NpCl4 (I41/amd) | DFT-HSE06 | calculated minimum direct energy gap 2.75 eV
RbK2CrF6 (P21/c) | DFT-HSE06 | calculated minimum direct energy gap 6.02 eV
Cs4PbS3 (P21) | r2SCAN+rVV10 | calculated minimum direct energy gap 2.39 eV | calculated band gap with SOC 2.31 eV
K5InO4 (Pmmn) | DFT-HSE06 | calculated minimum direct energy gap 3.32 eV | calculated band gap with SOC 3.24 eV
PbAcTaO6 (P-31c) | DFT-HSE06 | calculated minimum direct energy gap 3.51 eV | calculated band gap with SOC 3.47 eV | calculated Eg^dir (with SOC) 3.47 eV
Zn2BeWN4 (Pmn21) | DFT-r2SCAN | calculated minimum direct energy gap 3.16 eV | calculated band gap with SOC 3.02 eV
diamminecadmium chloride (C2/m) | DFT-HSE06 | calculated minimum direct energy gap 5.09 eV | calculated band gap with SOC 5.07 eV
CaRuO3 (R-3) | DFT-HSE06 | calculated minimum direct energy gap 2.18 eV
Ca2ScNbO6 (P21/c) | DFT-HSE06 | calculated minimum direct energy gap 4.91 eV | calculated band gap with SOC 4.89 eV
CdInIO6 (P-31c) | DFT-HSE06 | calculated minimum direct energy gap 3.01 eV | calculated band gap with SOC 2.86 eV | calculated Eg^dir (with SOC) 3.01 eV
CaB3O5(OH) (Pna21) | DFT-HSE06 | calculated minimum direct energy gap 7.60 eV | calculated band gap with SOC 7.55 eV
Ba2BiAmO6 (C2/m) | DFT-r2SCAN | calculated minimum direct energy gap 1.07 eV | calculated band gap with SOC 0.96 eV
Rb3PmTb2Te6 (C2/m) | DFT-HSE06 (remark: 4f levels left out) | calculated minimum direct energy gap 2.54 eV | calculated band gap with SOC 1.62 eV | calculated Eg^dir (with SOC) 2.43 eV
EuSc3S6 (P21/m) | DFT-HSE06 | calculated minimum direct energy gap 0.08 eV
Li2MnNpO6 (R3) | DFT-r2SCAN | calculated minimum direct energy gap 1.34 eV | calculated band gap with SOC 1.19 eV
Ca3YMn3O3(BO3)4 (Pm) | DFT-HSE06 | calculated minimum direct energy gap 3.30 eV
Sr2GaAlSe5 (Cmc21) | r2SCAN+rVV10 | calculated minimum direct energy gap 1.85 eV
V2O3F3 (P1) | DFT-HSE06 | calculated minimum direct energy gap 2.64 eV
CsCaPmCl6 (P-31c) | DFT-HSE06 (remark: 4f levels left out) | calculated minimum direct energy gap 6.77 eV
KNa2SnF8 (P2/m) | DFT-HSE06 | calculated minimum direct energy gap 4.47 eV | calculated band gap with SOC 4.46 eV
TlPuV2O8 (C2/m) | DFT-HSE06 | calculated minimum direct energy gap 2.61 eV
BaZnFeF7 (P21/c) | DFT-HSE06 | calculated minimum direct energy gap 5.09 eV
NaPbMnBr5 (C2/c) | DFT-HSE06 | calculated minimum direct energy gap 4.10 eV | calculated band gap with SOC 3.39 eV
KTcCl3 (C2/c) | DFT-HSE06 | calculated minimum direct energy gap 3.30 eV | calculated band gap with SOC 3.25 eV